First-principles data

Compound	System	Theory	Result
gaseous Pt(CO)3	name: tricarbonylplatinum	ωB97X-D3(BJ)	Hirshfeld charge on the Pt atom 0.13 e; Hirshfeld charge on each carbonyl ligand -0.04 e
gaseous Pt(OAc)	name: (acetato)platinum	ωB97X-D3(BJ)	Hirshfeld charge on the Pt atom 0.27 e; Hirshfeld charge on the acetato ligand -0.28 e; Hirshfeld spin population on the Pt atom 0.81; Hirshfeld spin population on the acetato ligand 0.19
gaseous PtBr2(CO)⁺	doublet, cation of: dibromo(carbonyl)platinum	ωB97X-D3(BJ)	Hirshfeld charge on the Pt atom 0.54 e; Hirshfeld charge on each Br atom 0.10 e; Hirshfeld charge on the carbonyl ligand 0.26 e; Hirshfeld spin population on the Pt atom 0.34; Hirshfeld spin population on each Br atom 0.34; Hirshfeld spin population on the carbonyl ligand -0.01
gaseous PtOBr2⁺	doublet, cation of: dibromooxoplatinum	ωB97X-D3(BJ)	Hirshfeld charge on the Pt atom 0.68 e; Hirshfeld charge on the O atom -0.04 e; Hirshfeld charge on each Br atom 0.18 e; Hirshfeld spin population on the Pt atom 0.36; Hirshfeld spin population on the O atom 0.70; Hirshfeld spin population on each Br atom -0.03
gaseous Pt(CO)2(SMe2)	name: dicarbonyl(dimethyl sulfide)platinum	ωB97X-D3(BJ)	Hirshfeld charge on the Pt atom 0.02 e; Hirshfeld charge on each carbonyl ligand -0.10 e; Hirshfeld charge on the dimethyl sulfide ligand 0.18 e
gaseous PtBr3⁻	singlet, anion of: platinum tribromide	ωB97X-D3(BJ)	Hirshfeld charge on the Pt atom 0.11 e; least positive Hirshfeld charge on one Br atom -0.41 e; most positive Hirshfeld charge on one Br atom -0.28 e
gaseous PtBr	name: platinum monobromide	ωB97X-D3(BJ)	Hirshfeld charge on the Pt atom 0.25 e; Hirshfeld charge on the Br atom -0.25 e; Hirshfeld spin population on the Pt atom 0.94; Hirshfeld spin population on the Br atom 0.06